DFT results

Calculations on Mg on In's site next to a vacancy of In in bixbyite In2O3 [Ia-3] (in the lowest form on its migration path) with r2SCAN (remark: the pair may not be bound; a rival form or path lies close; not checked against measurements) yield a lowest principal elastic dipole moment at charge -4 and EF = Ev (positive sign: defect expands the lattice) of 4.6 eV, an intermediate principal value of the elastic dipole tensor (positive = expansive) for charge state -4, Fermi level at the VBM of 5.6 eV and an elastic dipole tensor, max. principal value (q = -4, EF at VBM, > 0 for expansion) of 11.8 eV.

Calculations on a Sb-on-Zr substitution (Sb_Zr) in monoclinic ZrO2 [P21/c] (ground-state structure at each charge state q) with r2SCAN (remark: not checked against measurements) yield a lowest principal elastic dipole moment at charge -1 and EF = Ev (positive sign: defect expands the lattice) of 10.0 eV, an intermediate principal value of the elastic dipole tensor (positive = expansive) for charge state -1, Fermi level at the VBM of 10.9 eV and an elastic dipole tensor, max. principal value (q = -1, EF at VBM, > 0 for expansion) of 15.4 eV.

Calculations on B on Al's site next to C on N's site in wurtzite AlN [P63mc] (in its lowest form at each charge) with DD-r2SCAN (remark: not checked against measurements) yield a P_min (q = 0), lowest principal value of the elastic dipole tensor Pij (P > 0 for expansion) of -12.1 eV, an intermediate eigenvalue of the elastic dipole tensor in charge state 0 (positive for lattice expansion) of -7.3 eV and a maximum eigenvalue of the elastic dipole tensor Pij for q = 0 (positive = expansive) of -5.6 eV.

With HSE06, we obtain for B on C's site next to a vacancy of C in 4H-SiC [P63mc] (in the lowest form on its migration path) (remark: a rival form or path lies close; not checked against measurements) a lowest principal elastic dipole moment at charge +1 and EF = Ev (positive sign: defect expands the lattice) of 4.1 eV, an intermediate principal value of the elastic dipole tensor (positive = expansive) for charge state +1, Fermi level at the VBM of 4.9 eV and an elastic dipole tensor, max. principal value (q = +1, EF at VBM, > 0 for expansion) of 8.5 eV.

With HSE06, we obtain for interstitial Nb in diamond cubic Si [Fd-3m] (in its lowest form at each charge) a P_min (q = 0), lowest principal value of the elastic dipole tensor Pij (P > 0 for expansion) of 3.9 eV, an intermediate eigenvalue of the elastic dipole tensor in charge state 0 (positive for lattice expansion) of 3.9 eV and a maximum eigenvalue of the elastic dipole tensor Pij for q = 0 (positive = expansive) of 5.4 eV.

With HSE06, we obtain for a native Ga interstitial (Ga_i) in monoclinic InGaZnO4 [P2/m] (chemically ordered cations, lowest-energy relaxed structure in each charge state) (remark: the same atoms are lower as another defect; not checked against measurements) a lowest principal elastic dipole moment at charge +1 and EF = Ev (positive sign: defect expands the lattice) of 17.4 eV, an intermediate principal value of the elastic dipole tensor (positive = expansive) for charge state +1, Fermi level at the VBM of 19.1 eV and an elastic dipole tensor, max. principal value (q = +1, EF at VBM, > 0 for expansion) of 36.2 eV.

Calculations on a Rh-on-Ga substitution (Rh_Ga) in β-Ga2O3 [C2/m] (ground-state structure at each charge state q) with DD-r2SCAN (remark: the supercell may bias an open shell's anisotropy; not checked against measurements) yield a lowest principal elastic dipole moment at charge +2 and EF = Ev (positive sign: defect expands the lattice) of 0.6 eV, an intermediate principal value of the elastic dipole tensor (positive = expansive) for charge state +2, Fermi level at the VBM of 3.1 eV and an elastic dipole tensor, max. principal value (q = +2, EF at VBM, > 0 for expansion) of 4.7 eV.

With r2SCAN, we obtain for a C-on-O substitution (C_O) in polar orthorhombic HfO2 [Pca21] (ground-state structure at each charge state q) (remark: the supercell may bias an open shell's anisotropy; not checked against measurements) a lowest principal elastic dipole moment at charge +1 and EF = Ev (positive sign: defect expands the lattice) of -9.3 eV, an intermediate principal value of the elastic dipole tensor (positive = expansive) for charge state +1, Fermi level at the VBM of 8.3 eV and an elastic dipole tensor, max. principal value (q = +1, EF at VBM, > 0 for expansion) of 16.2 eV.

With r2SCAN, we obtain for the vacancy-P pair (V_N–P_N) in GaN (ground-state structure at each charge state q) (remark: not checked against measurements) a lowest principal elastic dipole moment at charge +1 and EF = Ev (positive sign: defect expands the lattice) of 12.6 eV, an intermediate principal value of the elastic dipole tensor (positive = expansive) for charge state +1, Fermi level at the VBM of 17.7 eV and an elastic dipole tensor, max. principal value (q = +1, EF at VBM, > 0 for expansion) of 18.7 eV.

With HSE06, we obtain for the H-F pair (H_i–F_O) in theta-Al2O3 (ground-state structure at each charge state q) (remark: not checked against measurements) a lowest principal elastic dipole moment at charge -2 and EF = Ev (positive sign: defect expands the lattice) of 6.4 eV, an intermediate principal value of the elastic dipole tensor (positive = expansive) for charge state -2, Fermi level at the VBM of 12.0 eV and an elastic dipole tensor, max. principal value (q = -2, EF at VBM, > 0 for expansion) of 22.9 eV.

With DD-r2SCAN, we obtain for the vacancy-Ge pair (V_Si–Ge_Si) in β-Si3N4 [P63/m] (ground-state structure at each charge state q) (remark: the supercell may bias an open shell's anisotropy; not checked against measurements) a lowest principal elastic dipole moment at charge -1 and EF = Ev (positive sign: defect expands the lattice) of -5.8 eV, an intermediate principal value of the elastic dipole tensor (positive = expansive) for charge state -1, Fermi level at the VBM of 7.1 eV and an elastic dipole tensor, max. principal value (q = -1, EF at VBM, > 0 for expansion) of 10.2 eV.

With PBEsol, we obtain for a Ta-on-Al substitution (Ta_Al) in C16 CuAl2 (remark: not checked against measurements) a lowest principal elastic dipole moment (positive sign: defect expands the lattice) of -0.9 eV, an intermediate eigenvalue of the elastic dipole tensor (positive for lattice expansion) of -0.1 eV and a maximum eigenvalue of the elastic dipole tensor Pij (positive = expansive) of 0.7 eV.

With r2SCAN, we obtain for As on Si's site next to interstitial O in α-quartz SiO2 [P3221] (in its lowest form at each charge) (remark: not checked against measurements) a lowest principal elastic dipole moment at charge +1 and EF = Ev (positive sign: defect expands the lattice) of -2.2 eV, an intermediate principal value of the elastic dipole tensor (positive = expansive) for charge state +1, Fermi level at the VBM of -0.1 eV and an elastic dipole tensor, max. principal value (q = +1, EF at VBM, > 0 for expansion) of 11.8 eV.

With r2SCAN, we obtain for Cl on C's site in C [Fd-3m] (in its lowest form at each charge) (remark: the spin is unsure) a P_min (q = 0), lowest principal value of the elastic dipole tensor Pij (P > 0 for expansion) of 29.3 eV, an intermediate eigenvalue of the elastic dipole tensor in charge state 0 (positive for lattice expansion) of 30.0 eV and a maximum eigenvalue of the elastic dipole tensor Pij for q = 0 (positive = expansive) of 43.5 eV.

With r2SCAN, we obtain for an Au-on-Mo substitution (Au_Mo) in α-MoSi2 (remark: not checked against measurements) a lowest principal elastic dipole moment (positive sign: defect expands the lattice) of 3.4 eV, an intermediate eigenvalue of the elastic dipole tensor (positive for lattice expansion) of 10.7 eV and a maximum eigenvalue of the elastic dipole tensor Pij (positive = expansive) of 10.7 eV.

Calculations on a Co-on-Sc substitution (Co_Sc) in L12 Al3Sc [Pm-3m] with PBEsol (remark: not checked against measurements) yield a lowest principal elastic dipole moment (positive sign: defect expands the lattice) of -5.6 eV, an intermediate eigenvalue of the elastic dipole tensor (positive for lattice expansion) of -5.6 eV and a maximum eigenvalue of the elastic dipole tensor Pij (positive = expansive) of 0.3 eV.

With r2SCAN, we obtain for a Rh-on-Co substitution (Rh_Co) in epsilon-CoSi (remark: not checked against measurements) a lowest principal elastic dipole moment (positive sign: defect expands the lattice) of 7.7 eV, an intermediate eigenvalue of the elastic dipole tensor (positive for lattice expansion) of 7.7 eV and a maximum eigenvalue of the elastic dipole tensor Pij (positive = expansive) of 9.2 eV.

With r2SCAN, we obtain for Zn on Si's site in zinc-blende SiGe [F-43m] (an ordered alloy, in its lowest form at each charge) (remark: not checked against measurements) a P_min (q = 0), lowest principal value of the elastic dipole tensor Pij (P > 0 for expansion) of -1.1 eV, an intermediate eigenvalue of the elastic dipole tensor in charge state 0 (positive for lattice expansion) of -1.1 eV and a maximum eigenvalue of the elastic dipole tensor Pij for q = 0 (positive = expansive) of 6.4 eV.

With HSE06, we obtain for the H-N pair (H_i–N_O) in cubic Cu2O [Pn-3m] (ground-state structure at each charge state q) (remark: not checked against measurements) a P_min (q = 0), lowest principal value of the elastic dipole tensor Pij (P > 0 for expansion) of -0.7 eV, an intermediate eigenvalue of the elastic dipole tensor in charge state 0 (positive for lattice expansion) of 1.6 eV and a maximum eigenvalue of the elastic dipole tensor Pij for q = 0 (positive = expansive) of 2.7 eV.

Calculations on N on O's site next to a vacancy of O in hexagonal La2O3 [P-3m1] (in the lowest form on its migration path) with DD-r2SCAN (remark: a rival form or path lies close; not checked against measurements) yield a lowest principal elastic dipole moment at charge -1 and EF = Ev (positive sign: defect expands the lattice) of 6.1 eV, an intermediate principal value of the elastic dipole tensor (positive = expansive) for charge state -1, Fermi level at the VBM of 10.1 eV and an elastic dipole tensor, max. principal value (q = -1, EF at VBM, > 0 for expansion) of 10.6 eV.

With RPBE, we obtain for a C interstitial defect (C_i) in Mo (at the energy minimum of the migration path) (remark: the same calculation in PBEsol missed its lab check) a lowest principal elastic dipole moment (positive sign: defect expands the lattice) of 7.7 eV, an intermediate eigenvalue of the elastic dipole tensor (positive for lattice expansion) of 7.7 eV and a maximum eigenvalue of the elastic dipole tensor Pij (positive = expansive) of 24.8 eV.